1. Co1 Fe4 Ge1 (P4/mmm), (0 0 1) surface: GGA-PBEsol E<sub>vac</sub> − E<sub>F</sub> 4.7 eV
2. full-Heusler Co<sub>2</sub>MnGa, (2 1 0) surface: r²SCAN E<sub>vac</sub> − E<sub>F</sub> 4.3 eV
3. SrCdBi2 (I4/mmm), (105) surface: r²SCAN E<sub>vac</sub> − E<sub>F</sub> 3.6 eV
4. Th5CoSb3 (P63/mcm), (0001) surface: r2SCAN+rVV10 E<sub>vac</sub> − E<sub>F</sub> 3.3 eV
5. B3 Mo1 Y1 (P2<sub>1</sub>/m), (0 1 2) surface: r²SCAN E<sub>vac</sub> − E<sub>F</sub> 3.5 eV
6. Ni1 Pr2 (C2/m), (4 0 1) surface, treated as non-magnetic: r²SCAN E<sub>vac</sub> − E<sub>F</sub> 2.6 eV
7. As1 Ni1 Ta2 (P2<sub>1</sub>/m), (0 0 1) surface, treated as non-magnetic: r²SCAN E<sub>vac</sub> − E<sub>F</sub> 3.5 eV
8. SrPdAl4 (Pmma), (001) surface: r²SCAN E<sub>vac</sub> − E<sub>F</sub> 2.8 eV